Calculated properties

ordered Mg<sub>1.75</sub>Cd<sub>0.25</sub>Si (space group P-43m); DFT (PBEsol); computed electronic band gap: 0.00 eV
L21 ZrPd<sub>2</sub>In; hybrid DFT (HSE06); computed electronic band gap: 0.00 eV; vs expt.: band gap = 0 eV (Heusler, a metal, no gap)